At the HISS level, neutral antisite Te on the Ti sublattice (Te<sub>Ti</sub>) (7-fold site) in Ti<sub>2</sub>Te<sub>3</sub> in R-3 (30-atom cell) shows a near-Fermi-level density of states (DOS, window half-width ≈ 0.4 eV) of 0.505 states/eV per atom.

According to r²SCAN+D3(BJ)-ATM+SOC, Pd<sub>7</sub>CaTa<sub>8</sub> in Amm2 (far pair) (remark: doubtful: the average over energy may be far from the value at the Fermi level itself, and can even change the other way) has a near-Fermi-level density of states (DOS, window half-width ≈ 0.4 eV) of 0.745 states/eV per atom.

According to DFT-r2SCAN, Ba4N2F in R-3m has a near-Fermi-level density of states (DOS, window half-width ≈ 0.4 eV) of 0.255 states/eV per atom.

At the r²SCAN+SOC level, Ge substituting for Al in LaAg3Al in I4mm (1 in 5) shows a near-Fermi-level density of states (DOS, window half-width ≈ 0.4 eV) of 0.601 states/eV per atom.

According to r²SCAN+rVV10, HfTe8TiVZr in Cm, monoclinic has a near-Fermi-level density of states (DOS, window half-width ≈ 0.4 eV) of 0.382 states/eV per atom, a spin polarization near the Fermi level of 38.21 % and a maximum atom-resolved spin moment of 1.778 μ_B.

According to OFR2, a Na substitutional on vanadium (Na<sub>V</sub>) in orthorhombic VCaO<sub>3</sub> in Pnma (1 in 8) has a near-Fermi-level density of states (DOS, window half-width ≈ 0.4 eV) of 0.293 states/eV per atom.

At the DFT-r2SCAN level, a Ta substitutional on Al (Ta<sub>Al</sub>) in D0c AlPt<sub>3</sub> (1 in 8) shows a near-Fermi-level density of states (DOS, window half-width ≈ 0.4 eV) of 0.487 states/eV per atom.

At the DFT-HSE06 level, a neutral B vacancy (next to 2 B and 8 Fe) in MnFe6CoB4 in Cmm2 (36-atom cell) shows a near-Fermi-level density of states (DOS, window half-width ≈ 0.4 eV) of 0.286 states/eV per atom, a spin polarization near the Fermi level of -32.46 %, a net magnetic moment of the simulation cell (spin only) of 61.76 μ_B and a maximum atom-resolved spin moment of 3.267 μ_B.

According to r²SCAN+rVV10, PtHfSc in Pnma has a near-Fermi-level density of states (DOS, window half-width ≈ 0.4 eV) of 0.628 states/eV per atom.

According to DFT-r2SCAN, Ti<sub>2</sub>SbS in R3m has a near-Fermi-level density of states (DOS, window half-width ≈ 0.4 eV) of 0.677 states/eV per atom.

According to DFT-PBEsol, neutral antisite Fe on the Pt sublattice (Fe<sub>Pt</sub>) in NiPt<sub>2</sub>Fe in P4/mmm (32-atom cell) has a near-Fermi-level density of states (DOS, window half-width ≈ 0.4 eV) of 0.867 states/eV per atom, a spin polarization near the Fermi level of -50.12 %, a net magnetic moment of the simulation cell (spin only) of 40.11 μ_B and a maximum atom-resolved spin moment of 3.171 μ_B.

According to DFT-PBEsol, an Ag substitutional on In (Ag<sub>In</sub>) in InRuLa<sub>3</sub> in R3c (1 in 6) has a near-Fermi-level density of states (DOS, window half-width ≈ 0.4 eV) of 0.884 states/eV per atom.